First-principles data

formula; symmetry; case; theory; remark; formation energy E_f [eV]
SnSi7; Cmm2; Cu_i^× defect, in the tin-rich limit, using a cell of 24 atoms; revPBE; doubtful: it includes the strain energy of another functional's geometry; 1.3
C54 TiSi2; Fddd; V_Si^× defect, in the silicon-rich limit, using a cell of 36 atoms; r²SCAN; doubtful: it includes the strain energy of another functional's geometry; 2.4
CsCl-type MgTl; -; V_Mg^× defect, in the thallium-rich limit, using a cell of 32 atoms; PET-MAD-S 1.6 (machine-learned potential); -; 0.1
NaO; P-62m; neutral Na vacancy (site 2 of 2), 36-atom cell, Na-rich; DFT-LDA; doubtful: it includes the strain energy of another functional's geometry; 2.6
Cu2CdSiSe4; I-4; V_Cu^× defect (site 2 of 2), 32-atom supercell, referenced to the pure elements; PET-OMAD-S (machine-learned potential); -; 0.1
fluorite-type NiSi2; -; V_Ni^× defect, in the silicon-rich limit, using a cell of 24 atoms; PET-OMat-S (machine-learned potential); -; 1.3
HgCdSeTe; R3m; Te_Se^× defect, 28-atom supercell, referenced to the pure elements; GGA-PBE; -; 0.1
GaAlNAs; P3m1; Ga_N^× defect, 36-atom supercell, referenced to the pure elements; PBE+D3(BJ); doubtful: it includes the strain energy of another functional's geometry; 2.2
GaScN2; P-4m2; neutral Ga vacancy, 32-atom cell, from the pure elements; r²SCAN; -; 7.1
SnSi4C3Ge2; Cm; neutral Li interstitial, 30-atom cell, from the pure elements; PBE+D3(BJ); doubtful: it includes the strain energy of another functional's geometry; 0.8
4H-Ge; -; V_Ge^× defect (site 1 of 2), 72-atom supercell, referenced to the pure elements; GGA-PBEsol; doubtful; 1.9
Pb2Sn4Se3Te3; P2/m; Te_Pb^× defect (next to 2 Se and 4 Te), 24-atom supercell, referenced to the pure elements; LAK; -; 1.4